{"compound": "ZrCo5", "space_group": "P6/mmm", "method": "HSEsol", "computed bandgap [eV]": 0.00}
{"compound": "NbWZr2S8", "space_group": "No. 156", "method": "r²SCAN+D3(BJ)-ATM", "electronic density of states near the Fermi level (within about 0.4 eV) [states/eV per atom]": 0.326}
{"compound": "1T-NbTe2", "space_group": "No. 164", "method": "OFR2", "electronic density of states near the Fermi level (within about 0.2 eV) [states/eV per atom]": 0.667, "average Fermi velocity [10⁵ m/s]": 4.291}
{"compound": "Au5In", "space_group": "No. 123", "method": "PET-OMat-S (machine-learned potential)", "volume per atom [Å³/atom]": 19.0}
{"compound": "ScPt2Cd", "space_group": "No. 123", "system": "P = 20 GPa", "method": "TM", "volume per atom [Å³/atom]": 15.5}
{"compound": "C4H5N3O5", "space_group": "No. 2", "system": "-3.6% isotropic strain within the (001) plane", "method": "SOGGA", "remark": "doubtful", "orientationally averaged effective hole mass (harmonic average) [m_e]": 5.797}
{"compound": "NbAu4", "space_group": "No. 139", "method": "DFT (r2SCAN)", "ΔH_f [eV atom⁻¹]": -0.10}
{"compound": "YAlGaN3", "space_group": "Imm2", "system": "on the lattice of YScGaN3", "method": "WC", "computed bandgap [eV]": 0.92}